Calculated properties

Cu₇Pd₂ [P-31m] by r²SCAN -> atomic volume 12.3 Å³/atom
MnPdPt₂ [I4/mmm] by r²SCAN -> atomic volume 14.9 Å³/atom
Ga₄La₂MnPt₃ [P-4m2] by r²SCAN -> atomic volume 19.6 Å³/atom
HfZrRh2Bi2 [Pm] by r²SCAN -> atomic volume 21.8 Å³/atom
Ag₂C₂CaO₆ [P-3] by r2SCAN+rVV10 -> atomic volume 12.9 Å³/atom
Fe₃Sc₂Si₄ [P2₁/c] by r²SCAN -> atomic volume 13.6 Å³/atom
HO₃Ta [P1] by r²SCAN -> atomic volume 11.1 Å³/atom
Cl₆KRb₂Y [P2₁/c] by r2SCAN+rVV10 -> atomic volume 31.8 Å³/atom
As₆TiY₅ [C2/m] by r²SCAN -> atomic volume 23.3 Å³/atom
BaP₂RhTi [I-4m2] by r²SCAN -> atomic volume 20.8 Å³/atom
AcAlIrO6 [P312] by r²SCAN -> atomic volume 13.4 Å³/atom
LaO₂SeY [P2₁/m] by r²SCAN -> atomic volume 20.3 Å³/atom